(0001)-oriented α-Al2O3 with a hydroxylated surface (15.3 bridging OH sites/nm²), band of the skeletal bend at C bonded to three C (2 modes per cell) at the reacting site after the step O-H* + Hf(MeCp)2Me(OMe) → O-Hf(MeCp)2(OMe)* + CH4, lateral cell size 1.4 nm² / r2SCAN+rVV10 (remark: the product may have lower forms) / assigned motion's contribution to the vibrational band: 29 %
amorphous SiO2 surface carrying 4.1 × 10¹⁴ OH/cm², band of the rock of CH3 bonded to C (mixed with the rock of CH3 bonded to N; rock of CH2 bonded to C and N; the highest in wavenumber of 4 such; one mode per cell) at the reacting site after the step O-H* + Hf(NEtMe)4 → O-Hf(NEtMe)3* + HNEtMe, lateral cell size 1.5 nm² / r2SCAN+rVV10 (remark: one small patch, and a learned potential made the glass; the product may have lower forms) / assigned motion's contribution to the vibrational band: 26 %
(2×1)-reconstructed Ge(100) surface with each dimer capped by one OH and one H and all OH on the same side of the row, band of the rock of CH2 bonded to C and N (mixed with the rock of CH3 bonded to C; the lower in wavenumber of 2 such; 2 modes per cell) at the reacting site after the step O-H* + Hf(NEtMe)4 → O-Hf(NEtMe)3* + HNEtMe, lateral cell size 1.3 nm² / r2SCAN+rVV10 (remark: the product may have lower forms) / assigned motion's contribution to the vibrational band: 46 %
hydroxyl-terminated monoclinic HfO2(-111) with 2.3 terminal and 2.3 bridged OH per nm², band of the bend of OH bonded to Hf (one mode per cell) at the reacting site before the step O-H* + SiMe3Cl → O-SiMe3* + HCl, lateral cell size 1.3 nm² / r2SCAN+rVV10 / assigned motion's contribution to the vibrational band: 78 %
otherwise H-terminated Si(001)-2×1, band of the wag of SiH2 bonded to two Si (mixed with the bend of SiH bonded to Cl and two Si; one mode per cell) at the reacting site before the step Cl* + H* → HCl(g) (with one atom from each of two neighbouring top atoms that aren't dimerised (SiH-Cl and SiH-H); each site atom also has an outer H), lateral cell size 2.4 nm² / r2SCAN+rVV10 / assigned motion's contribution to the vibrational band: 64 %
β-Si3N4(0001) with surface densities of 6.0 nm⁻² for NH2 and 6.0 nm⁻² for NH, band of the rock of CH3 bonded to N (mixed with the antisymmetric deformation of CH3 bonded to N; the highest in wavenumber of 3 such; 2 modes per cell) at the reacting site after the step N-H* + SiMe2(NMe2)2 → N-SiMe(NMe2)2* + CH4, lateral cell size 1.5 nm² / r2SCAN+rVV10 (remark: the product may have lower forms) / assigned motion's contribution to the vibrational band: 57 %
bare Cu(111), band of the bend of CH bonded to two C (mixed with the bend of CH bonded to two C and Cu; the 7th highest in wavenumber of 8 such; one mode per cell) at the reacting site after the step aniline → NHPh* + H* (aniline dissociates at a bond to H), 0.9 nm² cell / r2SCAN+rVV10 (remark: the product may have lower forms) / assigned motion's contribution to the vibrational band: 50 %
pristine Mo(110), band of the up-and-down vibration of H bonded to three Mo (mixed with the in-plane vibration of H bonded to three Mo; one mode per cell) at the reacting site before the step Cl* + H* → HCl (earlier: HCl dissociates at a bond to H), lateral cell size 1.1 nm² / r2SCAN+rVV10 / assigned motion's contribution to the vibrational band: 69 %
pristine Ru(0001), band of the bend of CH bonded to two C and Ru (mixed with the bend of NH bonded to C and Ru; the 3rd highest in wavenumber of 7 such; one mode per cell) at the reacting site after the step aniline → NHPh* + H* (aniline dissociates at a bond to H), lateral cell size 1.0 nm² / r2SCAN+rVV10 (remark: the product may have lower forms) / assigned motion's contribution to the vibrational band: 77 %
AlN(10-10) with NH2 and H coadsorbed one per site on all first-layer Al and N atoms respectively, band of the rock of CH2 bonded to C and N (mixed with the rock of CH3 bonded to C; the lower in wavenumber of 2 such; one mode per cell) at the reacting site after the step N-H* + Hf(NEtMe)4 → N-Hf(NEtMe)3* + HNEtMe, lateral cell size 0.9 nm² / r2SCAN+rVV10 (remark: noisy force constants; the product may have lower forms) / assigned motion's contribution to the vibrational band: 39 %
hydroxylated m-ZrO2(-111) (4.5 μ-OH per nm²), band of the skeletal bend at Zr bonded to seven O (mixed with the skeletal bend at Mo bonded to Cl and four O; 3 modes per cell) at the reacting site after the step O-H* + MoO2Cl2 → O-MoO2Cl* + HCl, lateral cell size 1.3 nm² / r2SCAN+rVV10 (remark: the product may have lower forms; less sure, as it couples to atoms that were held) / assigned motion's contribution to the vibrational band: 48 %
GaN(0001), with three Cl for every four top Ga atoms, band of the Ga-Cl stretch of Cl bonded to Ga (mixed with the motion of the slab's own bonds; 3 modes per cell), lateral cell size 1.0 nm² / r2SCAN+rVV10 (remark: the slab has an unscreened polarization field; less sure, as it couples to atoms that were held) / assigned motion's contribution to the vibrational band: 78 %